Simulation summary

Task: estimate the RPBE on rescaled rev-vdW-DF2 geometries result for a layer of atomic H on the stepped Mo(321) surface (14.4 H atoms/nm²) (remark: the same calculation in rev-vdW-DF2 missed its lab check on pure metals).
Answer: mean adsorption energy per H atom (H taken from gaseous ½ H2, negative if exothermic) -0.52 eV